DFT results

Neutral Sn on the In site (site 1 of 2) in YIn2SnSe4 (No. 10) (supercell of 32 atoms) was studied in r2SCAN, where its DOS near EF (about ±0.4 eV) equals 0.252 states/eV per atom.